Calculated properties

crystal; symmetry; method; remark; result; measured
Zr3GaSe; Cmcm; MACE-MPA-0 (machine-learned potential); doubtful: it relaxed to a cell whose proportions differ from the given one's by over 8%; "VRH shear modulus G 41.78 GPa; Young's modulus (Voigt–Reuss–Hill average) 110.9 GPa; max. Γ phonon freq. (computed cell) 284.9 cm⁻¹; ν_H 0.327; isotropic aggregate V_P 4.918 km s⁻¹; isotropic aggregate V_S 2.494 km s⁻¹"; -
Pd3Pt3CoAl2; Cm; PET-OMat-S (machine-learned potential); -; "VRH shear modulus G 54.45 GPa; Young's modulus (Voigt–Reuss–Hill average) 148.1 GPa; max. Γ phonon freq. (computed cell) 321.5 cm⁻¹; energy of mixing ΔE_mix (reference states: Pd6CoAl2 and Pt6CoAl2, both in space group Fmmm) -10.34 meV per atom; ν_H 0.359; isotropic aggregate V_P 4.384 km s⁻¹"; -
ordered Mg0.5Zn0.5In2SiN4; Amm2; SevenNet-l3i5 (machine-learned potential); -; "VRH shear modulus G 69.16 GPa; Young's modulus (Voigt–Reuss–Hill average) 179.8 GPa; max. Γ phonon freq. (computed cell) 752.3 cm⁻¹; energy of mixing ΔE_mix (reference states: MgIn2SiN4 and ZnIn2SiN4, both in space group I-42m) -0.311 meV per atom; ν_H 0.300; isotropic aggregate V_P 6.560 km s⁻¹"; -
A-type Lu2O3; -; HSE06; -; "VRH shear modulus G 46.78 GPa; Young's modulus (Voigt–Reuss–Hill average) 128.0 GPa; stiffness matrix element C11 276.8 GPa; stiffness matrix element C12 156.8 GPa; stiffness matrix element C13 106.8 GPa; stiffness matrix element C33 200.1 GPa"; "Lu2O3 (Ia-3): Young's modulus 200 GPa (ceramic); Lu2O3 (Mn2O3 type, Ia-3): shear modulus 69.31 GPa (polycrystal, 293 K, 96% dense, resonance)"
PtCd3Ag; Cm; PET-OMat-S (machine-learned potential); -; "VRH shear modulus G 18.65 GPa; Young's modulus (Voigt–Reuss–Hill average) 52.04 GPa; max. Γ phonon freq. (computed cell) 147.2 cm⁻¹; energy of mixing ΔE_mix (reference states: PtAg4 and PtCd4, both in space group I4/m) -46.42 meV per atom; ν_H 0.395; isotropic aggregate V_P 3.103 km s⁻¹"; -
FeCoNi2; P-3m1; MEAM (force field); -; "VRH shear modulus G 81.25 GPa; Young's modulus (Voigt–Reuss–Hill average) 214.7 GPa; stiffness matrix element C11 324.8 GPa; stiffness matrix element C12 147.6 GPa; stiffness matrix element C13 130.7 GPa; stiffness matrix element C33 334.6 GPa"; -
Hf8Ti4Os3Ru; I4/mmm; SevenNet-l3i5 (machine-learned potential); -; "VRH shear modulus G 25.07 GPa; Young's modulus (Voigt–Reuss–Hill average) 70.88 GPa; max. Γ phonon freq. (computed cell) 192.2 cm⁻¹; ν_H 0.414; isotropic aggregate V_P 3.631 km s⁻¹; isotropic aggregate V_S 1.392 km s⁻¹"; -
ordered Ba0.5Sr0.25Ca0.25S; P2/m; PET-MAD-S 1.6 (machine-learned potential); -; "VRH shear modulus G 31.89 GPa; Young's modulus (Voigt–Reuss–Hill average) 79.06 GPa; ν_H 0.239"; -
Zr2GaN; R3m; SevenNet-l3i5 (machine-learned potential); -; "VRH shear modulus G 49.66 GPa; Young's modulus (Voigt–Reuss–Hill average) 134.8 GPa; stiffness matrix element C11 239.2 GPa; stiffness matrix element C12 147.3 GPa; stiffness matrix element C13 118.2 GPa; stiffness matrix element C33 187.4 GPa"; -
ordered CdPbP0.5As1.5; C2; SevenNet-0 (machine-learned potential); -; "VRH shear modulus G 10.81 GPa; Young's modulus (Voigt–Reuss–Hill average) 29.95 GPa; max. Γ phonon freq. (computed cell) 259.9 cm⁻¹; ν_H 0.386; isotropic aggregate V_P 3.090 km s⁻¹; isotropic aggregate V_S 1.332 km s⁻¹"; -
ordered AgInS0.5Te0.5Se; C2; PBEsol; -; "VRH shear modulus G 14.74 GPa; Young's modulus (Voigt–Reuss–Hill average) 40.39 GPa; max. Γ phonon freq. (computed cell) 290.3 cm⁻¹; energy of mixing ΔE_mix (reference states: Ag2In2STe3 and Ag2In2SSe3, both in space group C2) 2.991 meV per atom; ν_H 0.370; isotropic aggregate V_P 3.530 km s⁻¹"; -
Rb5AuO2Te; P4/mmm; PBEsol; -; "VRH shear modulus G 10.11 GPa; Young's modulus (Voigt–Reuss–Hill average) 26.34 GPa; stiffness matrix element C11 40.39 GPa; stiffness matrix element C12 8.22 GPa; stiffness matrix element C13 13.19 GPa; stiffness matrix element C33 53.00 GPa"; -